First-principles data

| crystal | space group | case | functional | isomer shift (IS) at the Ru site relative to Ru metal [mm/s] | electric quadrupole interaction parameter eQV_zz for ruthenium [mm/s] | electric field gradient V_zz at Ru [×10²¹ V/m²] | asymmetry parameter of the electric field gradient at Ru |
|---|---|---|---|---|---|---|---|
| NiRuZnGe | Pmmm, orthorhombic | Ru-99 Moessbauer spectrometry | r2SCAN | -0.62 | -0.40 | -5.23 | 0.50 |
| Zr3Ru2Ir | P4/mmm, tetragonal | Ru-99 Moessbauer spectrometry | r2SCAN | -0.08 | 0.00 | 0.025 | 0.00 |
| Y2RuIrGe2 | Pmc21, orthorhombic | Ru-99 Moessbauer spectrometry | r2SCAN | -0.40 | 0.49 | 6.29 | 0.61 |
| HfFeRuGa | I-4m2, tetragonal | Ru-99 Moessbauer spectrometry | r2SCAN | -0.31 | 0.02 | 0.25 | 0.00 |
| Rb3RuCl7 | P4/mbm, tetragonal | Ru-99 Moessbauer spectrometry | r²SCAN+rVV10 | -0.37 | 1.73 | 22.3 | 0.04 |
| RuIr4Ga5 | P4/mmm | 99Ru Mössbauer spectrum | r2SCAN | -0.62 | 0.35 | 4.46 | 0.00 |
| Y3Ru2Zn4 | C2/m, monoclinic | Ru-99 Moessbauer spectrometry | r2SCAN | -0.27 | 0.51 | 6.55 | 0.09 |
| Fe2RuZnN | P4/mmm | 99Ru Mössbauer spectrum | r2SCAN | -0.51 | 0.12 | 1.52 | 0.00 |
| ScRuAuZn | Pmmm | 99Ru Mössbauer spectrum | r2SCAN | -0.51 | -0.60 | -7.74 | 0.06 |
| AgRuO4 | P-1, triclinic | Ru-99 Moessbauer spectrometry | r2SCAN | 0.13 | 0.65 | 8.41 | 0.64 |
| Ru2SnP | Pmmn, orthorhombic | Ru-99 Moessbauer spectrometry | r2SCAN | -0.53 | 0.44 | 5.66 | 0.54 |
| La3RuTe2 | I4/mmm, tetragonal | Ru-99 Moessbauer spectrometry | r²SCAN+rVV10 | 0.27 | 1.27 | 16.4 | 0.00 |
| La2RuAgN | P4/mmm | 99Ru Mössbauer spectrum | r2SCAN | -0.03 | -1.33 | -17.1 | 0.00 |
| RuOBrCl | Imm2 | 99Ru Mössbauer spectrum | r²SCAN+rVV10 | -0.32 | -0.68 | -8.83 | 0.20 |
| FeRuP | Pnma, orthorhombic | Ru-99 Moessbauer spectrometry | r2SCAN | -0.61 | -0.34 | -4.42 | 0.86 |
| Fe2RuPt9 | P4/mmm, tetragonal | Ru-99 Moessbauer spectrometry | r2SCAN | -0.43 | -0.19 | -2.43 | 0.00 |